DFT results

crystal; space group; system; theory; E_form [eV per atom]; experimental value
FeAl (iron monoaluminide); Pm-3m; no spin; r2SCAN; -0.07; FeAl (B2, Pm-3m): formation enthalpy = -50 kJ/mol
Li2Tl2GeTe4; C222; -; r²SCAN+rVV10; -0.49; -
Mn2VO5; Pnma; -; r2SCAN; -2.29; -
LuSbS3; P21/m; -; r²SCAN+D4; -1.28; -
CsBrO4; I41/amd; -; r2SCAN; -0.44; -
Ti3NbN4; Pm-3m; -; r2SCAN; -1.74; -
hexagonal Li2O2; P63/mmc; -; r2SCAN; -1.52; formation enthalpy = -634.3 kJ/mol (298.15 K)
vacancy-ordered double perovskite Cs2TeCl6; Fm-3m; -; r2SCAN; -1.53; -